1. amorphous InGaZnO₄ quenched at 270 K/ps, Zn atom (bonded to 4 O; 3.58 Å from the defect) at interstitial H (charge +1; as a hydroxyl; nearest metals Ga at 2.5 Å, Zn at 2.5 Å, Ga at 2.7 Å, Ga at 3.4 Å and In at 3.4 Å): r²SCAN (remark: such values missed their lab check; a learned potential made the glass) quadrupole coupling C_Q of ⁶⁷Zn 40.3 MHz, field-gradient asymmetry η 0.41